Simulation summary

Compound	Space group	Functional	Total magnetic moment per atom [μB per atom]
CrSnF7	C2221, orthorhombic	r²SCAN	0.00